Within HSE06 ΔSCF on r2SCAN geometries, a Ga atom (neighbours O at 1.88, 1.88, 1.89 and 1.95 Å; nearest metal Zn at 3.02 Å; 2.27 Å from the defect) at an O vacancy (charge +2; the missing O was bonded to 1 Ga and 2 Zn; nearest metals Ga at 2.3 Å, Zn at 2.4 Å, Zn at 2.9 Å, Ga at 2.9 Å and Ga at 3.1 Å) in amorphous gallium zinc oxide with an atomic Ga:Zn ratio of 1:1 (remark: not checked against measurements; a learned potential made the glass; without the cell's charged background, about 0.2 eV higher per unit of positive charge) is found to have a core-level Ga 2p binding-energy shift (relative to its element's mean in the defect-free film) of 1.27 eV.
A Ga atom (with a share of the trapped electrons; neighbours O at 1.81, 1.92 and 1.95 Å; nearest metal Ga at 2.45 Å; 4.79 Å from the defect) at interstitial H (charge -1; as a hydroxyl; nearest metals Ga at 2.4 Å, Ga at 2.5 Å, Ga at 2.7 Å, Ga at 2.9 Å and Ga at 3.2 Å) in amorphous Ga2O3 was studied in LAK ΔSCF on r2SCAN geometries (remark: not checked against measurements; a learned potential made the glass; metals trap two of the electrons; includes a lasting rearrangement of the glass; without the cell's charged background, about 0.2 eV higher per unit of positive charge), where its core-level Ga 2p binding-energy shift (relative to its element's mean in the defect-free film) equals -0.94 eV.